First-principles data

Formula; Symmetry; Theory; Result
Ti4MnRu5; P4/mmm, tetragonal; DFT (r2SCAN); theoretical VBM–CBM gap 0.0 eV
SrCuSi2; Pnma, orthorhombic; DFT (r2SCAN); average interband dielectric loss factor ε″ over the 800–2500 nm band 19
Ca3InAs3; Pnma, orthorhombic; r2SCAN+rVV10; "elastic constant C11 83.4 GPa; elastic constant C12 31.3 GPa; elastic constant C13 32.3 GPa; elastic constant C22 111 GPa; elastic constant C23 31.7 GPa; elastic constant C33 70.3 GPa"
Tl2MnIn2Cl6; C2/m, monoclinic; r2SCAN+U+rVV10; mean atomic volume 30 Å³/atom
CeI2Br2; C2/c, monoclinic; r2SCAN+rVV10; ΔHf -1.5 eV per atom
La4As3O4; Amm2, orthorhombic; DFT (r2SCAN); "real permittivity ε′ at 633 nm 6.1; imaginary relative permittivity (2nk) at 633 nm 4.1"
C12H15ClN4O3; P-1, triclinic; r2SCAN+rVV10; CBM effective mass 12.00 m_e
Hf2Rh3Sn; P-3m1, trigonal; DFT (r2SCAN); "zz component of the Hf electric-field-gradient tensor in its principal axis system 8.89 ×10²¹ V/m²; Hf quadrupolar asymmetry parameter ηQ 0.00; magnitude of e²qQ/h at the Hf site 725 MHz; highest nuclear quadrupole resonance frequency of hafnium 155 MHz; zz component of the Sn electric-field-gradient tensor in its principal axis system -2.84 ×10²¹ V/m²; Sn quadrupolar asymmetry parameter ηQ 0.00"
Rb2Ga2As2O7; P-3m1; DFT (r2SCAN); ΔHf -1.8 eV per atom
La2Sc2Sb2P; I4/mmm, tetragonal; r2SCAN+rVV10; "imaginary part of the interband dielectric function at 3 eV 11; imaginary part of the interband dielectric function at 5 eV 9.5"
BaCa2Bi2; P-3m1; r2SCAN+rVV10; CBM effective mass 0.55 m_e
LaMg3In4; P4/mmm; DFT (r2SCAN); "occupation n_5p per In atom 2.5; occupied In 5p band center relative to the Fermi level -2.59 eV"